Task: estimate the r²SCAN result for a regular C-C bond with added F near the interface of SiO2 on the polar faces of 4H-SiC (model 4) (1.1 Å into the 4H-SiC from interface 1, the Si face, (0001), of 4H-SiC against SiO2) (remark: one site in one model; the passivant doesn't stay bonded at the defect; its depth differs with its charge; not checked against measurements).
Answer: binding energy (positive if bound) relative to interstitial F 7.2 Å into the 4H-SiC (Fermi level at mid-gap of 4H-SiC) 2.84 eV and binding energy (positive if bound) relative to interstitial F 7.2 Å into the 4H-SiC (Fermi level at the CBM of 4H-SiC) 2.84 eV